{"formula": "AlN:Mg,Sn (8.33 and 8.33 cat%, respectively), layered hexagonal structure with the layers fixed flat", "case": "stress-free, one quasi-random Al40Mg4Sn4N48 cell", "xc": "PBEsol", "remark": "not checked against measurements", "lattice constant a [Å]": 3.351, "lattice constant c [Å]": 4.251}
{"formula": "AlH(CH3)2* dissociation into AlH(CH3)* and CH3* on the Al/Ru-terminated RuAl(110) surface", "xc": "rev-vdW-DF2", "remark": "it probably has a faster way to split; the saddle is mainly another motion than the bond's breaking", "Al-C distance in the transition state (breaking bond) [Å]": 2.26, "magnitude of the transition state's imaginary frequency (rigid slab) [cm-1]": 145, "net Bader charge on the adsorbate in the transition state [e]": 0.44, "zero-point correction to the forward barrier [eV]": -0.02}
{"formula": "reaction Ru(chd)(CO)3* → Ru(cyclo[CH2CHCHCHCHCH])(CO)3* + H* on Ru(10-15) precovered with 5.9 O per nm²", "case": "1.69 nm² cell, chd: 1,3-cyclohexadiene", "xc": "r2SCAN+rVV10//rev-vdW-DF2", "remark": "the same calculation in rev-vdW-DF2 missed its lab check on clean surfaces' barriers; a ligand is bound by another atom than usual; the layer rearranges into a higher form than its reference, and a lower one may exist; an adsorbed state may be short-lived; the search may have missed a lower arrangement of the layer", "activation barrier from the adsorbed reactant [eV]": 1.33}
{"formula": "an extra N atom in amorphous W36Si14N50", "case": "mean over cells, without zero-point energy", "xc": "RPBE on rescaled r2SCAN geometries", "remark": "not checked against measurements; the glass itself settled at a site, which makes this unsure; a learned potential made the glass", "solution energy at the most stable site (per atom, from N2 gas) [eV]": -0.92}
{"formula": "HfSiO4", "sg": "I41/amd", "case": "La on Hf's site, charge +1, spin 1, about C1 symmetry, nucleus: O with 1 Si at 1.65 Å and 2 Hf at 2.16 to 2.29 Å, 2.26 Å from the atom with the most spin", "xc": "DD-PBE0 on HSE06 geometries", "remark": "the defect's images may have set the spin's place", "isotropic ¹⁷O hyperfine coupling a [MHz]": -26.6, "axial ¹⁷O hyperfine coupling b (A∥ = a + 2b) [MHz]": -26.0, "quadrupole coupling eQVzz/h of ¹⁷O [MHz]": 3.83, "net spin on the atom (in its Voronoi cell) [electrons]": 0.309}
{"formula": "the reaction SiH2F2* → SiH2F* + F* on Co/Si-terminated CoSi2(110)", "xc": "harmonic transition-state theory on RPBE//rev-vdW-DF2", "remark": "a lower path, on which other bonds change too, may exist; it probably has a faster way to split; a reactant or product has no intact minimum", "log10 of the backward rate constant in s⁻¹ (300 °C, per site at unit coverages)": -0.5}
{"formula": "ordered Hf0.5Zr0.5O2", "sg": "Pc", "case": "lanthanum dopant on a hafnium site complexed with a tantalum dopant on a hafnium site (La_Hf–Ta_Hf), an ordered alloy, in its lowest form at each charge", "xc": "DD-r2SCAN", "remark": "the spin is unsure; its two charges lie on unlike sites or axes; not checked against measurements", "transition level above valence band (-1/-2) [eV]": 5.65, "pressure coefficient of the transition level's height above the valence band (-1/-2) [meV/GPa]": 4, "pressure coefficient of the transition level's depth below the conduction band (-1/-2) [meV/GPa]": 10}
{"formula": "monoclinic HfO2", "case": "strontium dopant on a hafnium site complexed with a vacancy on the oxygen sublattice (Sr_Hf–V_O), charge -2, on the O site with 3 Hf at 2.04 to 2.14 Å", "xc": "r2SCAN", "remark": "the vacancy's electrons may be shared out unevenly", "Bader charge of O (one atom 2.4 Å from the defect's centre) [e]": -1.29, "Bader charge of O (one atom 2.5 Å from the defect's centre) [e]": -1.29, "Bader charge of Hf (one atom 2.6 Å from the defect's centre) [e]": 2.18, "Bader charge of O (one atom 2.6 Å from the defect's centre) [e]": -1.34, "Bader charge of O (one atom 2.7 Å from the defect's centre) [e]": -1.34, "Bader charge of Hf (one atom 2.8 Å from the defect's centre) [e]": 1.97}
{"formula": "amorphous InGaZnO4 (cooled at 3 K/ps)", "case": "O atom (bonded to 3 In; 3.28 Å from the defect) at an O vacancy holding one H (charge -1; as H on metal; the missing O was bonded to 1 In, 1 Ga and 1 Zn; nearest metals Ga at 1.6 Å, In at 1.9 Å, Zn at 1.9 Å, Ga at 3.2 Å and In at 3.5 Å)", "xc": "HSE06 on r2SCAN geometries", "remark": "such values missed their lab check; a learned potential made the glass; metals trap two of the electrons, and in HSE06 such forms are almost never as stable as charge +1; includes a lasting rearrangement of the glass", "quadrupole coupling C_Q of ¹⁷O [MHz]": 4.79}
{"formula": "product complex of the gas-phase ligand exchange Pt(MeCp)(CH3)3 + SiH(CH3)3 → PtH(MeCp)(CH3)2 + Si(CH3)4", "case": "singlet", "xc": "ωB97X-D3(BJ)", "entropy at 298 K and 1 bar relative to the separated reactants [J/(mol K)]": -155.2, "total Hirshfeld charge on the first reactant's atoms [e]": -0.04}
{"formula": "hydroxylated α-cristobalite SiO2(101) (single silanols, 4.9 OH/nm²)", "case": "C atom (bonded to H, O and 2 C; one of 4 alike) of intact adsorbed Zr(OiPr)4, coverage 0.61 per nm²", "xc": "PBEsol ΔSCF on r2SCAN+rVV10 geometries", "remark": "not checked against measurements; at best metastable, as a reacted form is lower", "core-level C 1s binding-energy shift (relative to C bonded to H, O and 2 C in gaseous Zr(OiPr)4) [eV]": -0.39}
{"formula": "fluorinated wurtzite ZnO(10-10), with 11.9 F per nm²", "case": "C atom (bonded to H and 2 C) of intact adsorbed hexafluoroacetylacetone (enol), coverage 0.75 per nm²", "xc": "r2SCAN on r2SCAN+rVV10 geometries", "remark": "the surface is metastable, as it has a lower form; at best metastable, as a reacted form is lower; a bond of the surface opens", "Bader charge of C (ground state) [e]": 0.21}
{"formula": "adsorbate-free Si(100) with buckled Si-Si dimers in a p(2×2) arrangement", "case": "C atom (in C6H18N3Ti; bonded to 3 H and N; C-N 1.48 Å) of the adsorbed product of the step Ti(NMe2)4 → Ti(NMe2)3* + NMe2*, coverage 0.85 per nm²", "xc": "PBEsol ΔSCF on r2SCAN+rVV10 geometries", "remark": "not checked against measurements; the product may have lower forms", "core-level C 1s binding-energy shift (relative to C bonded to 3 H and N in gaseous Ti(NMe2)4, a mean over 8 such atoms) [eV]": 0.29}
{"formula": "α-Ga2O3 (R-3c) with Ta on 1.56% of the Ga sites (6.5×10²⁰ cm⁻³)", "case": "periodic array of neutral dopants, at the undoped r2SCAN lattice, site symmetry 1, no spin-orbit coupling", "xc": "LAK on r2SCAN geometries", "remark": "not checked against measurements; another form is close in energy, and other methods may prefer it", "mean energy of the second-lowest majority-spin Ta d level in the conduction band (above the valence band edge) [eV]": 5.16, "bottom of the second-lowest majority-spin Ta d level in the conduction band (above the valence band edge) [eV]": 5.09, "top of the second-lowest majority-spin Ta d level in the conduction band (above the valence band edge) [eV]": 5.27, "filling of the second-lowest majority-spin Ta d level in the conduction band [%]": 0.0, "share on Ta of the second-lowest majority-spin Ta d level in the conduction band [%]": 71}
{"formula": "adsorbate-free Ge(100) with buckled Ge-Ge dimers in a p(2×2) arrangement", "case": "surface Ge atom (bonded to 3 Ge, and to I of the adsorbate; 0.7 Å below the adsorbate-free surface's top heavy atom; one of 4 alike) beside reacted SiI4 (split into I2Si (on Ge) and 2 × I (on Ge)), coverage 0.78 per nm²", "xc": "r2SCAN+rVV10", "remark": "other products may be lower", "shortest bond length Ge-Ge [Å]": 2.47, "longest bond length Ge-Ge [Å]": 2.51, "bond length Ge-I (to the adsorbate) [Å]": 2.77}
{"formula": "Al7BN8", "sg": "Cm", "case": "yttrium dopant on an aluminum site (Y_Al), an ordered alloy, on the 4b site with 4 N neighbours at a mean 1.90 Å", "xc": "r2SCAN with HSE06 band edges", "remark": "the carriers may be the host's own; a further charge may be stable", "lowest stable charge [e]": 0.00}
{"formula": "amorphous SiO2 with one OH group to six Si (modelled as Si36O75H6)", "case": "reaction Si-O + H2S → Si-SH + H-O of one molecule with one Si-O bond, at one 1.61 Å bond picked for a low transition state, with the attacked Si bonded to 4 O, and the leaving O to 2 Si at an angle of 140° to the bond", "xc": "r2SCAN+rVV10", "remark": "this method missed its lab check on reaction energies; the glass is a bond-switching model", "reaction energy (from the free gas and the empty glass, negative if favourable) [eV]": 0.63}
{"formula": "baddeleyite (O2Zr)", "case": "titanium dopant on a zirconium site complexed with interstitial oxygen (Ti_Zr–O_i), charge +1, spin 1/2, about C1 symmetry, nucleus: Zr with 8 O at 2.10 to 2.37 Å, 2.2 Å from the atom with the most spin", "xc": "r2SCAN on HSE06 geometries", "quadrupole coupling eQVzz/h of ⁹¹Zr [MHz]": -36.9, "net spin on the atom (in its Voronoi cell) [electrons]": -0.013}
{"formula": "Pd2Si", "sg": "P-62m", "case": "aluminum dopant on a silicon site (Al_Si), the lowest of the inequivalent sites", "xc": "optB86b-vdW on r2SCAN geometries", "remark": "not checked against measurements", "solution energy (against bulk Al and bulk Si) [eV]": -0.45}
{"formula": "α-Al2O3", "sg": "R-3c", "case": "Y on Al's site next to Y on Al's site, charge 0, atom: O with 2 Al at 1.81 to 1.94 Å and 2 Y at 2.06 to 2.22 Å, 2.1 Å from the defect", "xc": "HSE06 ΔSCF on r2SCAN geometries", "remark": "such values missed their lab check", "core-level O 1s binding-energy shift (relative to the perfect crystal) [eV]": -0.72}
{"formula": "gas-phase dissociation CoCp(N2) → Co(N2) + Cp", "xc": "CCSD(T)//ωB97X-D3(BJ)", "remark": "not checked against measurements; some of this molecule's thresholds have a large triples correction; a ground state's spin is unsure", "bond dissociation energy at 0 K [eV]": 4.15}
{"formula": "4H-CSi", "case": "fluorine dopant on a carbon site complexed with a gallium dopant on a silicon site (F_C–Ga_Si), 4H polytype, charge +1, spin 1/2, on the hexagonal site of Si and the quasi-cubic site of C, about C1 symmetry, nucleus: Si with 4 C at 1.88 to 1.89 Å, 2.91 Å from the atom with the most spin", "xc": "PBEsol on HSE06 geometries", "remark": "this charge is never the stable one", "net spin on the atom (in its Voronoi cell) [electrons]": 0.021}
{"formula": "Ga-Zn-O in the amorphous phase (Ga:Zn at. ratio 1:2)", "case": "O atom (bonded to 4 Zn; to 3 Zn without the defect; 3.15 Å from the defect) at an O vacancy holding one H (charge +1; as H on metal; the missing O was bonded to 2 Ga and 1 Zn; nearest metals Ga at 2.1 Å, Zn at 2.3 Å, Ga at 2.4 Å, Ga at 3.0 Å and Zn at 3.2 Å)", "xc": "HSE06 on r2SCAN geometries", "remark": "such values missed their lab check; a learned potential made the glass; includes a lasting rearrangement of the glass", "quadrupole coupling C_Q of ¹⁷O [MHz]": 1.73}
{"formula": "amorphous In-Ga oxide (In:Ga = 1:1)", "case": "Ga atom (bonded to 5 O; 3.38 Å from the defect) at interstitial H (charge -1; as H on metal; nearest metals Ga at 1.5 Å, In at 2.3 Å, Ga at 3.2 Å, In at 3.3 Å and Ga at 3.3 Å)", "xc": "r2SCAN", "remark": "not checked against measurements; a learned potential made the glass; usually not the lowest form at this charge; without the cell's charged background, about 0.2 eV higher per unit of positive charge; with the core hole its sign may differ", "initial-state Ga 1s binding-energy shift (relative to its element's mean in the defect-free film) [eV]": -0.15, "initial-state Ga 1s binding-energy shift (relative to the same atom without the defect) [eV]": -0.25}
{"formula": "Si2Ti", "sg": "Fddd", "case": "free-standing 0.87 nm thick (111) film, with a the shortest axis and c the longest, 14 atomic layers, both faces Si-terminated and cut 0.28 Å above the next Si layer, with 4.4 Cl atoms/nm² adsorbed in an ordered layer on the top face, 300 K, current along [1-10]", "xc": "r2SCAN", "remark": "not checked against measurements", "ballistic conductance per width (Fermi level shifted by -0.2 eV) [G₀/nm]": 5.35, "ballistic conductance per width (Fermi level shifted by -0.1 eV) [G₀/nm]": 3.86, "ballistic conductance per width (Fermi level shifted by +0.1 eV) [G₀/nm]": 4.42, "ballistic conductance per width (Fermi level shifted by +0.2 eV) [G₀/nm]": 3.92}
{"formula": "O vacancy plus N close to the interface between Al2O3 and the (0001) face of GaN", "case": "1.1 Å into the amorphous Al2O3 from interface 2, the N face, (000-1), of GaN against Al2O3", "xc": "HISS", "remark": "one site in one model; a nearby site is lower; a lower state of another sort isn't counted; a lower structure may be missing; not checked against measurements", "binding energy (positive if bound) relative to a free N atom (Fermi level at the VBM of GaN) [eV]": 3.51}
{"formula": "the reaction CH3CH2I* → CH2CH2I* + H* on Ir(111) precovered with 3.1 acac per nm²", "case": "1.61 nm² cell, acac: acetylacetonate", "xc": "harmonic transition-state theory on RPBE//rev-vdW-DF2", "remark": "the layer has a lower arrangement that the search missed; the barrier may be too high, as the path starts above the reactants' lowest state; the layer rearranges into a higher form than its reference, and a lower one may exist; the search may have missed a lower arrangement of the layer", "log10 of the reaction probability per collision from the gas (300 °C, if the layer doesn't block it)": -25.7}
{"formula": "the gas-phase protolysis Ga(CH3)3 + CH3SH → Ga(CH3S)(CH3)2 + CH4", "xc": "r2SCAN-D4//ωB97X-D3(BJ)", "remark": "the same calculation in ωB97M-V missed its lab check on activation energies", "activation enthalpy at 298 K (from separated reactants, singlet path) [kJ/mol]": 16.4}
{"formula": "the gas-phase protolysis TaF5 + HBr → TaBrF4 + HF", "xc": "transition-state theory with Eckart tunneling on r2SCAN-D4//ωB97X-D3(BJ)", "remark": "the same calculation in ωB97M-V missed its lab check on rates", "log10 of the rate constant in cm³ molecule⁻¹ s⁻¹ (100 °C, high-pressure limit)": -15.2, "log10 of the rate constant in cm³ molecule⁻¹ s⁻¹ (200 °C, high-pressure limit)": -14.7, "log10 of the rate constant in cm³ molecule⁻¹ s⁻¹ (300 °C, high-pressure limit)": -14.3, "log10 of the rate constant in cm³ molecule⁻¹ s⁻¹ (400 °C, high-pressure limit)": -14.1}
{"formula": "oxidative attack of H2O2 on the In–P bond of the In(OH)2(H2O)–PH2 cluster model of InP in water", "case": "6 further explicit waters, etchant at 1 mol/L, multistep oxidation", "xc": "ωB97M-V/SMD//B3LYP-D4", "remark": "this method missed its lab check; probably too high, as this functional overestimates saddles with a long O-O bond; includes the metal's uptake of water; the metal may hold too few waters", "electronic energy of the second transition state relative to the separated reactants (P-O forms, In-P breaks and O-O breaks) [kJ/mol]": 34.1}
{"formula": "CH3CH(CH3)OH* → CH3CH(CH3)O* + H* on Mo(110) already carrying 1.7 × 10¹⁴ C6H6/cm²", "case": "1.75 nm² cell", "xc": "harmonic transition-state theory on RPBE//rev-vdW-DF2", "remark": "any barrier to entering the layer is left out; may be too fast, as any rise to the separated fragments isn't counted", "log10 of the reaction probability per collision from the gas (300 °C, if the layer doesn't block it)": -7.8}
{"formula": "the gas-phase abstraction Co(tmeda)Cl2 + NH2 → Co(CH3N(CH2)CH2CH2N(CH3)CH3)Cl2 + NH3", "case": "tmeda: tetramethylethylenediamine", "xc": "ωB97M-V//ωB97X-D3(BJ)", "remark": "this method missed its lab check on transition metals' reaction enthalpies; spin-contaminated", "reaction enthalpy at 298 K [kJ/mol]": -82.2, "Gibbs energy of reaction at 100 °C and 1 bar [kJ/mol]": -79.1, "Gibbs energy of reaction at 200 °C and 1 bar [kJ/mol]": -78.4, "Gibbs energy of reaction at 300 °C and 1 bar [kJ/mol]": -77.7, "Gibbs energy of reaction at 400 °C and 1 bar [kJ/mol]": -77.0}